Calculated properties

* ordered TiSi0.5Ge0.5 [Pmmm], ε_[001] = -3%, uniaxial: DFT (PBE) theoretical E_g 0.00 eV